Calculated properties

[r2SCAN+rVV10] La3P [Pnma]: V/N = 29.3 Å3/atom